Simulation summary

DD-r2SCAN + one-dimensional multiphonon theory with HSE06 coupling predicts that Ge on Si's site next to a vacancy of O in α-quartz SiO2 (P3221) (net spin 0 μB at charge +2 and 1 μB at charge +1) (remark: one charge is never the lowest (negative U); an unsure charge correction; the carrier changes its orbital on the way; one vibration describes it poorly; from an extrapolated curve; other routes probably dominate; such values missed their lab check badly, and real capture can be far faster) has a direct multiphonon capture cross-section at 300 K (electron capture at charge +2) of 6.8e-21 cm².
HSE06 + one-dimensional multiphonon theory gives a vacancy of O in wurtzite BeO (P63mc) (net spin 1 μB at charge -1 and 0 μB at charge -2) (remark: one charge is never the lowest (negative U); such values missed their lab check badly, and real capture can be far faster) a direct multiphonon capture cross-section at 300 K (electron capture at charge -1) of 1.8e-20 cm², a direct multiphonon capture cross-section at 150 K (electron capture at charge -1) of 3.7e-22 cm², a direct multiphonon capture cross-section at 450 K (electron capture at charge -1) of 1.5e-19 cm², a direct multiphonon capture coefficient at 300 K (electron capture at charge -1) of 2.8e-13 cm³/s and an activation energy of the capture cross-section near 300 K (electron capture at charge -1) of 0.14 eV.
HISS + one-dimensional multiphonon theory with HSE06 coupling predicts that C on the As site complexed with a Ga vacancy (C_As–V_Ga) in zinc-blende gallium arsenide (total spin moment of 0 μB in the 0 charge state and 1 μB in the -1 charge state, with a metastable structure in the -1 charge state) (remark: the same atoms are lower as another defect; the pair isn't bound at some charges; such values missed their lab check badly, and real capture can be far faster) has a direct multiphonon capture cross-section at 300 K (electron capture at charge 0) of 4e-15 cm².
HSE06 + one-dimensional multiphonon theory gives a native O interstitial (O_i) in rutile tin dioxide (μ_tot(q = +1) = 1 μB, μ_tot(q = 0) = 0 μB) (remark: the carrier changes its orbital on the way; from an extrapolated curve; other routes probably dominate; such values missed their lab check badly, and real capture can be far faster) a direct multiphonon capture cross-section at 300 K (hole capture at charge 0) of 1.1e-19 cm², a direct multiphonon capture cross-section at 150 K (hole capture at charge 0) of 8.2e-20 cm², a direct multiphonon capture cross-section at 450 K (hole capture at charge 0) of 1.3e-19 cm², a direct multiphonon capture coefficient at 300 K (hole capture at charge 0) of 1.1e-12 cm³/s and an activation energy of the capture cross-section near 300 K (hole capture at charge 0) of 0.01 eV.
r2SCAN + one-dimensional multiphonon theory with HSE06 coupling gives Al on Zn's site next to interstitial O in InGaZnO4 (P2/m) (with its cations ordered, net spin 1 μB at charge 0 and 0 μB at charge -1) (remark: one charge is never the lowest (negative U); depends on where the coupling is taken; such values missed their lab check badly, and real capture can be far faster) a direct multiphonon capture cross-section at 300 K (electron capture at charge 0) of 6.2e-17 cm².
r2SCAN + one-dimensional multiphonon theory with HSE06 coupling gives Sr on Ga's site in beta-Ga2O3 (C2/m) (on the Ga site with 6 O neighbours at a mean 2.00 Å, net spin 1 μB at charge 0 and 0 μB at charge -1) (remark: the same atoms are lower as another defect; the host also self-traps holes; from an extrapolated curve; near or past the s-wave limit, so it only shows fast capture; such values missed their lab check badly, and real capture can be far faster) a direct multiphonon capture cross-section at 300 K (hole capture at charge -1) of 2.6e-14 cm².
HISS + one-dimensional multiphonon theory with HSE06 coupling predicts that C on the La site (C_La) in hexagonal lanthanum oxide (P-3m1) (μ_tot(q = -4) = 1 μB, μ_tot(q = -5) = 0 μB) (remark: the same atoms are lower as another defect; an unsure charge correction; the repulsion is overstated; such values missed their lab check badly, and real capture can be far faster) has a direct multiphonon capture cross-section at 300 K (electron capture at charge -4) of 4e-19 cm².
r2SCAN + one-dimensional multiphonon theory with HSE06 coupling predicts that a Ti vacancy (V_Ti) in tetragonal strontium titanate (I4/mcm) (total spin moment of 1 μB in the -1 charge state and 0 μB in the -2 charge state, with a metastable structure in the -2 charge state) (remark: one charge is never the lowest (negative U); depends on the cell's size; may include a distortion of the host itself; other routes probably dominate; such values missed their lab check badly, and real capture can be far faster) has a direct multiphonon capture cross-section at 300 K (electron capture at charge -1) of 1.3e-16 cm².
DD-r2SCAN + one-dimensional multiphonon theory with HSE06 coupling gives As on Si's site next to Zn on Si's site in diamond cubic Si (Fd-3m) (net spin 1 μB at charge 0 and 0 μB at charge -1) (remark: from an extrapolated curve; other routes probably dominate; such values missed their lab check badly, and real capture can be far faster) a direct multiphonon capture cross-section at 300 K (electron capture at charge 0) of 3e-24 cm².
DD-r2SCAN + one-dimensional multiphonon theory with HSE06 coupling gives a vacancy of Y in cubic Y2O3 (Ia-3) (on the Y site with 6 O neighbours at a mean 2.28 Å, net spin 3 μB at charge +2 and 2 μB at charge +1) (remark: the spin is unsure; the host also self-traps holes; from an extrapolated curve; such values missed their lab check badly, and real capture can be far faster) a direct multiphonon capture cross-section at 300 K (hole capture at charge +1) of 1.5e-18 cm².
DD-r2SCAN + one-dimensional multiphonon theory with HSE06 coupling predicts that Si on C's site next to interstitial H in 4H-SiC (P63mc) (on the quasi-cubic site of C, net spin 0 μB at charge +1 and 1 μB at charge 0, in a metastable form at charge 0) (remark: one charge is never the lowest (negative U); other routes probably dominate; such values missed their lab check badly, and real capture can be far faster) has a direct multiphonon capture cross-section at 300 K (hole capture at charge 0) of 4.2e-20 cm².
DD-r2SCAN + one-dimensional multiphonon theory with HSE06 coupling predicts that P on the S site (P_S) in zinc-blende ZnS (F-43m) (μ_tot(q = +3) = 0 μB, μ_tot(q = +2) = 1 μB) (remark: it has rearranged away from the named sites; one charge is never the lowest (negative U); one vibration describes it poorly; from an extrapolated curve; other routes probably dominate; such values missed their lab check badly, and real capture can be far faster) has a direct multiphonon capture cross-section at 300 K (electron capture at charge +3) of 4.5e-22 cm².
HISS + one-dimensional multiphonon theory with HSE06 coupling predicts that F on O's site next to interstitial H in HfZrO4 (Pc) (on the O site with 1 Hf + 2 Zr neighbours at a mean 2.11 Å, net spin 1 μB at charge +1 and 0 μB at charge 0, in a metastable form at charge 0) (remark: one charge is never the lowest (negative U); from an extrapolated curve; other routes probably dominate; such values missed their lab check badly, and real capture can be far faster) has a direct multiphonon capture cross-section at 300 K (electron capture at charge +1) of 2.7e-16 cm².
DD-r2SCAN + one-dimensional multiphonon theory with HSE06 coupling predicts that a Pt interstitial defect (Pt_i) in sapphire (alumina) (total spin moment of 1 μB in the -1 charge state and 0 μB in the -2 charge state, with a metastable structure in the -2 charge state) (remark: one charge is never the lowest (negative U); depends on where the coupling is taken; such values missed their lab check badly, and real capture can be far faster) has a direct multiphonon capture cross-section at 300 K (electron capture at charge -1) of 5e-19 cm².
r2SCAN + one-dimensional multiphonon theory with HSE06 coupling predicts that Cu on Ga's site in CuAu-I ordered InGaAs2 (P-4m2) (net spin 1 μB at charge -1 and 0 μB at charge -2) (remark: one charge would lose its carrier to a band; from an extrapolated curve; other routes probably dominate; such values missed their lab check badly, and real capture can be far faster) has a direct multiphonon capture cross-section at 300 K (electron capture at charge -1) of 2.7e-22 cm² and a direct multiphonon capture cross-section at 300 K (hole capture at charge -2) of 1e-19 cm².
r2SCAN + one-dimensional multiphonon theory with HSE06 coupling gives Al on the Si site complexed with a Si antisite on the N site (Al_Si–Si_N) in β-silicon nitride (N sublattice position coordinated by 3 Si atoms, mean separation 1.73 Å, total spin magnetization 0 μB (charge state +2), 1 μB (charge state +1)) (remark: it has rearranged away from the named sites; one charge is never the lowest (negative U); such values missed their lab check badly, and real capture can be far faster) a direct multiphonon capture cross-section at 300 K (hole capture at charge +1) of 1.7e-19 cm².
HISS + one-dimensional multiphonon theory with HSE06 coupling gives a native Zr interstitial (Zr_i) in monoclinic zirconia (P2_1/c) (μ_tot(q = +4) = 0 μB, μ_tot(q = +3) = 1 μB) (remark: an unsure charge correction; from an extrapolated curve; other routes probably dominate; such values missed their lab check badly, and real capture can be far faster) a direct multiphonon capture cross-section at 300 K (electron capture at charge +4) of 3.1e-21 cm².
r2SCAN + one-dimensional multiphonon theory with HSE06 coupling predicts that a N antisite on the B site (N_B) in c-boron nitride (total spin moment of 1 μB in the -1 charge state and 0 μB in the -2 charge state, with a metastable structure in the -1 charge state) (remark: such values missed their lab check badly, and real capture can be far faster) has a direct multiphonon capture cross-section at 300 K (electron capture at charge -1) of 8.5e-19 cm².
HSE06 + one-dimensional multiphonon theory gives Cu on the Zn site complexed with an O vacancy (Cu_Zn–V_O) in wurtzite zinc oxide (μ_tot(q = 0) = 1 μB, μ_tot(q = -1) = 0 μB) (remark: one charge is never the lowest (negative U); the carrier changes its orbital on the way; such values missed their lab check badly, and real capture can be far faster) a direct multiphonon capture cross-section at 300 K (electron capture at charge 0) of 8.2e-17 cm², a direct multiphonon capture cross-section at 150 K (electron capture at charge 0) of 5.9e-17 cm², a direct multiphonon capture cross-section at 450 K (electron capture at charge 0) of 8.5e-17 cm², a direct multiphonon capture coefficient at 300 K (electron capture at charge 0) of 1.9e-09 cm³/s and an activation energy of the capture cross-section near 300 K (electron capture at charge 0) of 0.01 eV.
DD-r2SCAN + one-dimensional multiphonon theory with HSE06 coupling predicts that N on the O site complexed with N on the O site (N_O–N_O) in monoclinic hafnium oxide (on O bonded to 3 Hf at 2.08 Å on average and O bonded to 3 Hf at 2.08 Å on average, magnetization 2 μB per cell at charge +2 and 1 μB per cell at charge +1) (remark: the spin is unsure; the host also self-traps holes; such values missed their lab check badly, and real capture can be far faster) has a direct multiphonon capture cross-section at 300 K (hole capture at charge +1) of 2.1e-23 cm².
HISS + one-dimensional multiphonon theory with HSE06 coupling gives N on the O site (N_O) in C-type scandium oxide (μ_tot(q = +3) = 2 μB, μ_tot(q = +2) = 1 μB) (remark: one charge is never the lowest (negative U); the repulsion is overstated; such values missed their lab check badly, and real capture can be far faster) a direct multiphonon capture cross-section at 300 K (hole capture at charge +2) of 5.4e-20 cm².
DD-r2SCAN + one-dimensional multiphonon theory with HSE06 coupling predicts that Al on the Ti site (Al_Ti) in anatase titanium dioxide (I4_1/amd) (μ_tot(q = 0) = 1 μB, μ_tot(q = -1) = 0 μB) (remark: the same atoms are lower as another defect; other routes probably dominate; such values missed their lab check badly, and real capture can be far faster) has a direct multiphonon capture cross-section at 300 K (electron capture at charge 0) of 2.7e-21 cm².
DD-r2SCAN + one-dimensional multiphonon theory with HSE06 coupling gives B on the Al site complexed with a N vacancy (B_Al–V_N) in wurtzite aluminum nitride (μ_tot(q = +3) = 0 μB, μ_tot(q = +2) = 1 μB) (remark: the repulsion is overstated; such values missed their lab check badly, and real capture can be far faster) a direct multiphonon capture cross-section at 300 K (hole capture at charge +2) of 5.3e-22 cm².
DD-r2SCAN + one-dimensional multiphonon theory with HSE06 coupling gives As on Ge's site next to a vacancy of Ge in diamond-cubic Ge (Fd-3m) (net spin 1 μB at charge 0 and 0 μB at charge -1) (remark: the spin is unsure; depends on the cell's size; from an extrapolated curve; such values missed their lab check badly, and real capture can be far faster) a direct multiphonon capture cross-section at 300 K (hole capture at charge -1) of 2.2e-14 cm².
DD-r2SCAN + one-dimensional multiphonon theory with HSE06 coupling gives Li on the Ga site complexed with Zn on the Ga site (Li_Ga–Zn_Ga) in wurtzite gallium nitride (P6_3mc) (μ_tot(q = -2) = 1 μB, μ_tot(q = -3) = 0 μB) (remark: the pair isn't bound at some charges; other routes probably dominate; depends on where the coupling is taken; such values missed their lab check badly, and real capture can be far faster) a direct multiphonon capture cross-section at 300 K (electron capture at charge -2) of 5.3e-21 cm².
DD-r2SCAN + one-dimensional multiphonon theory with HSE06 coupling gives an O vacancy (V_O) in quartz-type germanium dioxide (total spin moment of 1 μB in the +1 charge state and 0 μB in the 0 charge state, with a metastable structure in the 0 charge state) (remark: one charge is never the lowest (negative U); such values missed their lab check badly, and real capture can be far faster) a direct multiphonon capture cross-section at 300 K (electron capture at charge +1) of 4.9e-16 cm².
DD-r2SCAN + one-dimensional multiphonon theory with HSE06 coupling gives N on O's site in HfSiO4 (I41/amd) (net spin 1 μB at charge +2 and 0 μB at charge +1, in a metastable form at charge +2) (remark: one charge is never the lowest (negative U); the same atoms are lower as another defect; the spin is unsure; from an extrapolated curve; such values missed their lab check badly, and real capture can be far faster) a direct multiphonon capture cross-section at 300 K (hole capture at charge +1) of 2.3e-18 cm².
r2SCAN + one-dimensional multiphonon theory with HSE06 coupling predicts that an As antisite on the B site (As_B) in cubic boron arsenide (F-43m) (μ_tot(q = +1) = 1 μB, μ_tot(q = 0) = 0 μB) (remark: from an extrapolated curve; other routes probably dominate; such values missed their lab check badly, and real capture can be far faster) has a direct multiphonon capture cross-section at 300 K (electron capture at charge +1) of 7.7e-21 cm².